Computed values

Q: What does LC-ωPBE-D3(BJ)/SMD//B3LYP-D4 with no outer waters give for the aqueous conversion of [Mn(C4H4O6)(H2O)3] (octahedral, sextet, ligand bound by 1 alcohol OH and 2 carboxyl O, protonated at alcohol O and coordinated alcohol O) to [Mn(C4H4O6)(H2O)5] (octahedral, sextet, ligand bound by 1 carboxyl O, protonated at alcohol O ×2) (balanced by liquid water; ligand, in any protonation state: L-tartrate) (remark: not checked against measurements)?
A: The standard ΔG at 25 °C is 25.7 kJ mol⁻¹.

Q: What does ωB97M-V//ωB97X-D3(BJ) give for the gas-phase dissociation MoCp(OH)2 → Mo(OH)2 + Cp (remark: not checked against measurements; a ground state's spin is unsure)?
A: The 0 K bond dissociation energy is 3.60 eV.

Q: What does rev-vdW-DF2 give for CCN on Al/Ni-terminated NiAl(110) (remark: this method missed its lab check)?
A: The reaction energy to form it from the gases CH<sub>4</sub>, NH<sub>3</sub> and H<sub>2</sub> is 4.45 eV.

Q: What does r2SCAN give for interstitial O near the interface of amorphous HfO2 on amorphous In3GaZn2O8 (5.8 Å into the amorphous In3GaZn2O8 from interface 2, bonded to 1 O at charge +2, bonded to 1 Ga + 2 In + 1 Zn at charge -2, Fermi level at the VBM of amorphous In3GaZn2O8, against O2 molecules) (remark: one site in one model; the defect moves or rebonds away from this site; not checked against measurements)?
A: The defect formation energy in charge state 0 is 1.03 eV and the defect formation energy in charge state -1 is 1.87 eV.

Q: What does PW6B95-D3(BJ)//ωB97X-D3(BJ) give for the gas-phase addition of H<sub>2</sub>O to CrO<sub>2</sub>Cl<sub>2</sub> to form CrO(OH)<sub>2</sub>Cl<sub>2</sub> (remark: not checked against measurements)?
A: The enthalpy of activation at 298 K (singlet pathway, from separated reactants) is 131.7 kJ mol⁻¹.

Task: estimate the r2SCAN+rVV10 result for layered hexagonal (held flat) GaN with Sc on 16.7% of the cation sites, with the dopants confined to every second basal plane (stress-free, Ga40Sc8N48 cell).
Answer: cell volume normalized per cation site 22.72 Å³ and c/a ratio 1.355

Q: What does transition-state theory on r2SCAN+rVV10 give for the etch step (*Si)SiF3 → *SiF + SiF2(g) (SiF2 leaving; once the site has reacted with 2 HF) on Si(100)-(2×1), with one H on each dimer atom (1.18 nm² cell) (remark: this method missed its lab check on barriers)?
A: The log10 of the rate coefficient for barrier crossing in s⁻¹ at 25 °C is -23.4, the log10 of the rate coefficient for barrier crossing in s⁻¹ at 250 °C is -7.6 and the log10 of the rate coefficient for barrier crossing in s⁻¹ at 600 °C is 0.9.

Task: estimate the RPBE//r2SCAN+rVV10 result for the reaction HfCp(NMe2)3 → Hf(NMe2)3* + C5H5* (HfCp(NMe2)3 = (cyclopentadienyl)tris(dimethylamido)hafnium) on clean Mo(110) surface (A = 1.12 nm² per cell) (remark: not checked against measurements).
Answer: reaction energy with the products still adsorbed, referenced to the separated reactants -0.22 eV

Q: What does a collision-limit estimate on r2SCAN-D4//PBE0-D3(BJ) give for the gas-phase reaction Zr(NMe2)3(OCH2CF3) → Zr(NMe2)3 + OCH2CF3 (remark: not checked against measurements)?
A: The log10 of the upper limit to the high-pressure-limit rate constant (s⁻¹) at 200 °C is -33.0, the log10 of the upper limit to the high-pressure-limit rate constant (s⁻¹) at 300 °C is -23.8 and the log10 of the upper limit to the high-pressure-limit rate constant (s⁻¹) at 400 °C is -17.2.

Task: estimate the ωB97M-V//ωB97X-D3(BJ) result for the gas-phase dissociative electron attachment e⁻ + InMe2(OSiMe3) → InMe2⁻ + OSiMe3 (remark: not checked against measurements).
Answer: thermochemical threshold at 0 K 2.98 eV

Task: estimate the ωB97M-V/SMD//B3LYP-D4 with 12 explicit outer waters and a learned potential's vibrations result for the aqueous conversion of [Hf(C6H5O7)(OH)(H2O)3] (capped trigonal prismatic, singlet, ligand bound by 1 alcohol O and 2 carboxyl O, protonated at carboxyl O) to [Hf(C6H6O7)(OH)2(H2O)2] (pentagonal bipyramidal, singlet, ligand bound by 1 alcohol OH and 2 carboxyl O, protonated at carboxyl O and coordinated alcohol O) (balanced by liquid water; ligand, in any protonation state: citrate) (remark: not checked against measurements; unsure by about 10 kJ/mol).
Answer: standard ΔG at 25 °C 38.0 kJ mol⁻¹

Task: estimate the r2SCAN result for a vacancy–germanium defect pair (V<sub>O</sub>–Ge<sub>Si</sub>) in alpha-quartz silicon dioxide (space group P3<sub>2</sub>21) (charge +2, atom: Ge with 3 O at 1.67 to 1.69 Å, part of the defect).
Answer: ground-state partial charge on germanium from Bader analysis 2.44 e

Task: estimate the binary-encounter-Bethe (BEB) theory on Hartree-Fock orbitals with an ωB97M-V threshold result for gaseous Hf(NMe2)2(OiPr) (name: bis(dimethylamido)(isopropoxo)hafnium) (remark: not checked against measurements; Hartree-Fock's electronic state may differ from DFT's).
Answer: total electron impact ionisation cross-section at 50 eV 27.7 Å², total electron impact ionisation cross-section at 70 eV 29.5 Å², total electron impact ionisation cross-section at 100 eV 28.8 Å², total electron impact ionisation cross-section at 200 eV 23.0 Å², total electron impact ionisation cross-section at 500 eV 13.6 Å² and total electron impact ionisation cross-section at 1000 eV 8.25 Å²

Task: estimate the r2SCAN on rescaled PBEsol geometries result for an isolated [111] nanowire with a diameter of 0.58 nm, made of platinum (Pt) (space group Fm-3m) (12-atom repeat unit, axial transport at 300 K) (remark: not checked against measurements; its moments gain little, and may vanish with more k-points).
Answer: G<sub>ball</sub> 2.94 G₀, specific ballistic conductance G<sub>b</sub>/A 0.845 ×10¹⁵ S/m², bulk-normalized ballistic conductance per area 0.422, relative conductivity σ/σ<sub>bulk</sub> (constant-τ approximation, same τ for both) 0.372 and ratio of majority-spin to total ballistic conductance 56 %

Q: What does r2SCAN give for an O atom (bonded to 1 In and 3 Zn; 3.00 Å from the defect) at interstitial H (charge -1; as H on metal; nearest metals Ga at 1.6 Å, Zn at 2.3 Å, Zn at 2.5 Å, In at 3.1 Å and Ga at 3.1 Å) in a-InGaZnO<sub>4</sub> obtained at a quenching rate of 270 K ps⁻¹ (remark: such values missed their lab check; a learned potential made the glass; usually not the lowest form at this charge)?
A: The ¹⁷O quadrupole coupling constant (C_Q) is 2.33 MHz and the electric field gradient asymmetry parameter is 0.71.

Q: What does PBE0-D3(BJ)/SMD//B3LYP-D4 give for water-induced Ge–Ge bond scission in the GeH<sub>2</sub>F-GeH<sub>3</sub> cluster model of germanium in aqueous solution (associative reaction in pure water with 3 more waters included explicitly) (remark: this method missed its lab check; ωB97M-V's barriers for Ge and SiGe are far above those from measured etch rates)?
A: The Gibbs free energy of activation ΔG‡ at 25 °C for the greatest climb from the reactants or any previously reached minimum is 144.8 kJ mol⁻¹ and the log₁₀(k<sub>TST</sub>/s⁻¹) per bond (pure H₂O, 25 °C) is -12.6.

Task: estimate the DD-PBE0 on HSE06 geometries result for gallium-site manganese (Mn<sub>Ga</sub>) in gallium(III) nitride (GaN) (charge +2, spin 1, about C3v symmetry, nucleus: Ga with 4 N at 1.94 to 1.95 Å, 5.51 Å from the atom with the most spin, mean of 3 alike).
Answer: ⁶⁹Ga quadrupolar coupling constant C<sub>Q</sub> -2.67 MHz and Voronoi atomic spin population ρ 0.000 electrons

Q: What does PBEsol ΔSCF on r2SCAN geometries give for zirconium-site germanium (Ge<sub>Zr</sub>) in m-zirconium oxide (charge 0, atom: O with 1 Ge at 1.86 Å and 2 Zr at 2.08 to 2.19 Å, 1.9 Å from the defect) (remark: such values missed their lab check)?
A: The oxygen 1s core-electron binding energy minus its value at the same site in the defect-free lattice is 0.26 eV and the O 1s XPS chemical shift vs. the mean of all oxygen sites in the defect-free crystal is 0.03 eV.

Q: What does optB88-vdW//r2SCAN+rVV10 give for the reaction O-H* + HfCp(OMe)3 → O-Hf(C5H5)(OMe)2* + MeOH (HfCp(OMe)3 = (cyclopentadienyl)trimethoxohafnium) on amorphous Al2O3 with 7.2 OH per nm² (1.11 nm² cell) (remark: not checked against measurements; one patch of a glass that a learned potential made; the slab has a lower form)?
A: The reaction energy with the products still adsorbed, referenced to the separated reactants is -1.97 eV, the energy of the separated products relative to the separated reactants is -1.49 eV and the desorption energy of the gaseous by-product is 0.48 eV.

Task: estimate the rev-vdW-DF2 result for a parallel bilayer of ZrS2 on H-MoTe2 sliding from AbA BcA to AbA CaB stacking (stacking listed bottom to top, anions in uppercase, layers strained to a common in-plane lattice constant) (remark: not checked against measurements).
Answer: a 3.585 angstrom

Q: What does PBEsol give for Zn-doped wurtzite Al<sub>0.75</sub>Sc<sub>0.25</sub>N with 18.8% cation substitution and compensating N vacancies on 6.25% of N sites (stress-free, single Al<sub>27</sub>Sc<sub>12</sub>Zn<sub>9</sub>N<sub>45</sub> special quasirandom structure, collective polarization reversal through the hexagonal-BN-like intermediate) (remark: not checked against measurements)?
A: The ferroelectric switching barrier is 45.7 meV per formula unit and the energy of the switched state relative to the initial state, with the dopant sites unchanged is -5.6 meV per formula unit.

Q: What does r2SCAN give for Ti-doped orthorhombic Pbcn Hf<sub>0.5</sub>Zr<sub>0.5</sub>O<sub>2</sub> with 6.25% of cation sites doped (in-plane cell vectors of the polar phase's (111) plane scaled by +3% biaxial strain, own orientation of lowest energy, one special quasi-random Hf<sub>15</sub>Zr<sub>15</sub>Ti<sub>2</sub>O<sub>64</sub> cell) (remark: not checked against measurements)?
A: The min(a<sub>pc</sub>, b<sub>pc</sub>, c<sub>pc</sub>) is 5.024 angstrom, the length of the middle pseudocubic axis is 5.199 angstrom and the longest pseudocubic lattice parameter is 5.593 angstrom.

Task: estimate the RPBE//r2SCAN+rVV10 result for the reaction H2O(g) → OH* + H* (dissociative adsorption) at two bonded surface atoms (bare Ge and bare Ge) on otherwise H-saturated Ge(110) (A = 1.36 nm² per surface cell) (remark: not checked against measurements).
Answer: precursor-state adsorption energy before reaction (negative = bound) -0.21 eV and reaction energy from separated reactants to product -0.73 eV

Task: estimate the r2SCAN on r2SCAN+rVV10 geometries result for a surface Si atom (bonded to 2 Ge, and to 2 O of the adsorbate; 4.3 Å below the adsorbate-free surface's top heavy atom) beside reacted O3 (split into 3 × O (on Si)) on Si<sub>0.5</sub>Ge<sub>0.5</sub>(100) surface with OH bound to the Si atom and H to the Ge atom of each dimer, on alternating sides of the row (adsorbed at a surface density of 0.82 × 10¹⁴ per cm²) (remark: one random arrangement of the alloy; other products may be lower).
Answer: initial-state Bader charge of Si (no core hole) 1.89 e and Bader atomic charge q(Si) in the core-hole final state, hole charge counted 1.41 e